Calculated properties

PdNiSi (P31m), neutral Si vacancy (next to 6 Ni and 3 Pd), 27-atom cell, from the pure elements by GGA-PBE => defect formation enthalpy ΔH_f 3.32 eV
In3GaPAs3 (#25), neutral In-on-Ga antisite defect, 32-atom supercell, referenced to the pure elements by MACE-MPA-0 (machine-learned potential) => defect formation enthalpy ΔH_f 0.20 eV